Computed values

hexagonal BeO (11-20)/trigonal SiO2 (01-11)
functional: r2SCAN+rVV10
work of separation W_sep: 0.91 J/m2
closest atomic contact across the interface: 1.48 Å
interface dipole (ID): -0.97 eV

TaN (10-10) (P-6m2)/monoclinic As2Se3 (010)
functional: r2SCAN+rVV10
remark: this method failed a lab check: work of separation
work of separation W_sep: 0.44 J/m2

tetragonal Ba2Nb5O9 (001)/FeSi-type PdGa (100)
functional: r2SCAN+rVV10
work of separation W_sep: 1.16 J/m2
closest atomic contact across the interface: 2.99 Å
Φ(Ba2Nb5O9) − Φ(PdGa): -2.81 eV

Zr3In on CdSe(000-1)
functional: r2SCAN meta-GGA
interfacial energy per unit area (γ_int): -0.55 J/m2